Simulation summary

Crystal  Case  Theory  Remark  Result
a Se vacancy near the interface of amorphous Al2O3 on monolayer WSe2  1.5 Å into the monolayer WSe2 from interface 2, at a site bonded to 3 W  TASK  one site in one model; the same calculation in HSE06 missed its lab check  trap energy above the valence band of 1L WSe2, 0/-1 transition 1.32 eV
tungsten on the hafnium site near the a-HfO2/1L-WSe2 interface  z = 5.9 Å into a-HfO2 (z = 0 at interface 1), bonding neighbors: 7 O  HSE06+D3(BJ)  one site in one model; this method missed its lab check  trap energy above the valence band of 1L WSe2, +2/+1 transition 0.28 eV; (+2/+1) transition level below the conduction band minimum of monolayer WSe2 1.47 eV; thermodynamic charge-state transition energy (+2/+1) measured from the valence band top of amorphous HfO2 2.62 eV; trap level (+2/+1) below EC of a-HfO2 2.93 eV; trap energy above the valence band of 1L WSe2, +1/0 transition 0.59 eV; (+1/0) transition level below the conduction band minimum of monolayer WSe2 1.16 eV